Computed values

We ran r2SCAN on Cu₂BeGeSe₄ (space group I-42m, No. 121) (remark: without LO-TO splitting) and found that its highest optical phonon frequency at Γ is 491 cm-1.
We ran HSE06 + SOC on negative charge carriers (e⁻) in post-perovskite MgGeO₃ and found that its thermoelectric power at 900 K and a carrier density of 1e+18 cm⁻³ is -488 uV/K, its thermoelectric power at 900 K and a carrier density of 1e+19 cm⁻³ is -293 uV/K and its thermoelectric power at 900 K and a carrier density of 1e+20 cm⁻³ is -121 uV/K.
When PdAu₂O₄ (space group P4/ncc, No. 130) (600 K) is calculated with r2SCAN (remark: metallic, and in good metals electrons carry most of the heat; the lattice part leaves out scattering by electrons, so may be too high), the κph ∥ a is 5.7 W/mK, the κ_lat (b axis) is 5.7 W/mK and the κL along c is 11 W/mK.
When Bi₄MnS₇ (space group C2/m, No. 12) is calculated with r²SCAN and PBEsol+U, the position of the strongest infrared absorption band is 71 cm-1, the infrared intensity IIR of the strongest IR-active phonon is 3834 km/mol, the sum of infrared (IR) band intensities is 10431 km/mol and the highest polar LO phonon frequency is 305 cm-1.